According to r2SCAN, an O atom (bonded to 1 In and 2 Ga at 1.83 to 2.23 Å) in amorphous InGaZnO4 (cooled at 3 K/ps) (defect-free, quenched sample 2) (remark: such values missed their lab check; a learned potential made the glass) has an oxygen-17 quadrupolar coupling C_Q of 4.30 MHz and an asymmetry parameter η of the electric field gradient tensor of 0.70.